InOSc (space group No. 166) by r²SCAN -> density 5.52 g/cm³, energy above competing phases 102 meV/atom, cohesive energy 5.31 eV/atom, states at Fermi level 0.44 per eV per atom